Crystal & System & Method & Remark & Overall reaction energy per atom removed [eV] \\
\hline
SnF$_4$ (001) surface & reaction Sn* + 4 F* + 4 CH3SH(g) → Sn vacancy + Sn(SCH3)4(g) + 4 HF(g) at a top Sn atom (originally bonded to 6 F), in-plane supercell area: 1.65 nm2 & r²SCAN+rVV10 & this method missed its lab check on which materials etch & 4.00 \\